Eu2Co(BO3)2 [C2/m] / HSE / computed lowest direct bandgap 1.23 eV
Mn3Al2Si3 [P-1] / r²SCAN / N(EF) 0.31 per eV per atom